First-principles data

When the band of the antisymmetric deformation of CH3 bonded to N (mixed with the umbrella of CH3 bonded to N; the highest in wavenumber of 3 such; one mode per cell) at the reacting site after the step SiMe3(NMe2) → SiMe3* + NMe2* on Ru(0001) with hcp-site O at one-quarter-monolayer coverage in a (2×2) arrangement (1.0 nm² surface cell) is calculated with PBEsol (remark: such values missed their lab check in r2SCAN+rVV10; the product may have lower forms), the harmonic wavenumber is 1529 cm-1.

We ran rev-vdW-DF2 on the band of the Mo-O stretch of O bonded to Mo (one mode per cell) at the reacting site after the step MoO2Cl2 → MoO2Cl* + Cl* on adsorbate-free rutile TiO2(110) (1.1 nm² surface cell) (remark: such values missed their lab check in r2SCAN+rVV10; the product may have lower forms) and found that its harmonic wavenumber is 1003 cm-1.

When the Si_Ga-C_O associate in beta-Ga2O3 (space group C2/m, monoclinic) (charge -1, at a 4-fold site of O and a 4-fold site of Ga, Cs symmetry, local vibrational mode: the highest of 2, shared by the defect's C and Si) is calculated with HSE06 at r2SCAN's lattice (remark: its lab check passed, but had no case like this), the harmonic wavenumber is 1011 cm-1.

We ran r2SCAN+rVV10 on a gain peak (mostly the symmetric C-H stretch of CH3 bonded to Ga) in the infrared difference spectrum (after less before, reacting groups only, field normal to the surface, 20 cm-1 line width) of the step O-SiMe3* + GaMe3 → O-GaMe2* + SiMe4 (earlier: SiMe3(NMe2) binds at O-H and loses NMe2 as HNMe2) on α-cristobalite SiO2(101) slab bearing 4.9 single silanols (≡Si-OH) per square nanometer of surface (1.6 nm² surface cell) (remark: such values missed their lab check in r2SCAN+rVV10; the product may have lower forms) and found that its harmonic wavenumber is 3027 cm-1.

We ran rev-vdW-DF2 on the band of the rock of CH3 bonded to C (mixed with the bend of CH bonded to two C and N; the 4th highest in wavenumber of 8 such; 2 modes per cell) at the reacting site after the step SiH3(NiPr2) → SiH3* + NiPr2* on Mo(110) (clean) (1.1 nm² surface cell) (remark: such values missed their lab check in r2SCAN+rVV10; the product may have lower forms) and found that its harmonic wavenumber (intensity-weighted mean) is 856 cm-1.

We ran r2SCAN+rVV10 on the band of the scissor of BH2 bonded to Ge (one mode per cell) at the reacting site after the step BH3(g) → BH2* + H* (at two bonded surface atoms (bare Ge and bare Ge)) on otherwise H-covered Si(110) (1.3 nm² cell) (remark: the product may have lower forms) and found that its harmonic wavenumber is 1120 cm-1 and its harmonic wavenumber with D in place of H is 853 cm-1.

When the band of the Al-O stretch of O bonded to two Al and Hf (mixed with the bend of CH bonded to two C; one mode per cell) at the reacting site after the step O-H* + Hf(MeCp)2Me(OMe) → O-Hf(MeCp)2(OMe)* + CH4 on surface-hydroxylated α-Al2O3(0001) with bridge-bonded OH at an areal density of 15.3 nm⁻² (1.4 nm² surface cell) is calculated with rev-vdW-DF2 (remark: such values missed their lab check in r2SCAN+rVV10; the product may have lower forms), the harmonic wavenumber is 724 cm-1.

When the band of the torsion of CH3 bonded to C (one mode per cell) at the reacting site after the step N-H* + Mo(NtBu)2(NMe2)2 → N-Mo(NtBu)2(NMe2)* + HNMe2 on β-Si3N4(0001) (NH2: 6.0 nm⁻², NH: 6.0 nm⁻²) (1.5 nm² surface cell) is calculated with r2SCAN+rVV10 (remark: such values missed their lab check in r2SCAN+rVV10; the product may have lower forms), the harmonic wavenumber is 300 cm-1 and the harmonic wavenumber with D in place of H is 216 cm-1.

We ran PBEsol at r2SCAN's lattice on Si on Hf's site next to Sr on Hf's site in HfO2 (space group Pca21) (charge -2, C1 symmetry, local vibrational mode: the 3rd highest of 3, mainly a stretch of O-Si) (remark: its lab check passed, but had no case like this; may lie within the host's longitudinal optical band) and found that its harmonic wavenumber is 791 cm-1.

We ran HSE06 at r2SCAN's lattice on the V_Si-C_Si associate in zincblende SiGe (space group F-43m, cubic) (an ordered alloy, charge -1, Cs symmetry, local vibrational mode: the 2nd highest of 3) (remark: the ground state's spin is unsure; the cell may be too small) and found that its harmonic wavenumber (64-site cell, one k-point) is 520 cm-1.

We ran rev-vdW-DF2 on the band of the bend of OH bonded to two Zn (the lower in wavenumber of 2 such; one mode per cell) at the reacting site before the step O-H* + O-ZnEt* → (O)2Zn* + C2H6 (earlier: ZnEt2 binds at O-H and loses Et as C2H6) on a-InGaZnO4 terminated by OH at an areal density of 6.9 nm⁻² (1.2 nm² surface cell) (remark: such values missed their lab check in r2SCAN+rVV10; one small patch, and a learned potential made the glass; less sure, as it couples to atoms that were held) and found that its harmonic wavenumber is 723 cm-1.

We ran rev-vdW-DF2 on the band of the Ge-H stretch of GeH bonded to three Ge (one mode per cell) at the reacting site after the step SiH4(g) → SiH3* + H* (at the two atoms of one dimer (bare Ge and bare Ge)) on Ge(001)-(2×1) surface terminated with chlorine except at the reaction site (2.6 nm² surface cell) (remark: the product may have lower forms) and found that its harmonic wavenumber is 2004 cm-1.

We ran PBEsol on the band of the antisymmetric Al-N stretch of NH bonded to three Al (9 modes per cell) on (NH2 + H)/AlN(10-10) at full coverage (one NH2 atop each surface Al, one H atop each surface N) (0.9 nm² surface cell) and found that its harmonic wavenumber (intensity-weighted mean) is 645 cm-1.

We ran PBEsol at r2SCAN's lattice on the V_P-Si_In associate in cubic InP (space group F-43m, cubic) (charge 0, Cs symmetry, local vibrational mode: the 3rd highest of 6) (remark: may lie within the host's longitudinal optical band) and found that its harmonic wavenumber (64-site cell, one k-point) is 337 cm-1.

When the S_N-Cd_Ga associate in wurtzite GaN (space group P6_3mc, hexagonal) (charge 0, Cs symmetry, local vibrational mode: the 3rd highest of 3, mainly a stretch of Cd-S, in a phonon gap) is calculated with PBEsol at r2SCAN's lattice (remark: its lab check passed, but had no case like this), the harmonic wavenumber is 366 cm-1.

We ran rev-vdW-DF2 on the band of the skeletal bend at C bonded to three C (mixed with the skeletal bend at CH bonded to two C and Ir; skeletal bend at CH bonded to two C and Pt; one mode per cell) at the reacting site after the step Pt(MeCp)Me3 → Pt(MeCp)Me2* + Me* on Ir(111) (clean) (1.0 nm² surface cell) (remark: such values missed their lab check in r2SCAN+rVV10; other bonds also changed, which the equation doesn't show; the product may have lower forms) and found that its harmonic wavenumber is 358 cm-1.

When Al on Y's site next to Ge on Y's site in cubic Y2O3 (space group Ia-3) (charge -1, C1 symmetry, further mode above the host's phonon bands: the only one, largest on an O with 3 Y as neighbours) is calculated with r2SCAN, the harmonic wavenumber is 643 cm-1.

We ran HSE06 at r2SCAN's lattice on a substitutional vanadium impurity at the silicon site complexed with antisite silicon on the carbon sublattice in 4H-SiC (4H polytype, charge +3, Cs symmetry, local vibrational mode: the 3rd highest of 4, mostly of atoms other than the defect's Si, in a phonon gap) (remark: its lab check passed, but had no case like this) and found that its harmonic wavenumber is 701 cm-1.

We ran r2SCAN on the Li_i-Na_Zn associate in wurtzite ZnO (space group P6_3mc, hexagonal) (charge 0, Cs symmetry, local vibrational mode: the highest of 2) (remark: its lab check passed, but had no case like this; the structure may be metastable in r2SCAN) and found that its harmonic wavenumber is 666 cm-1 and its harmonic wavenumber (⁶Li in place of ⁷Li at the defect's Li) is 701 cm-1.

We ran r2SCAN+rVV10 on the band of the As-S stretch of S bonded to As and two Ga (one mode per cell) on GaAs(100)-(2×2), ending in As-S pairs (1.3 nm² cell) and found that its harmonic wavenumber is 301 cm-1.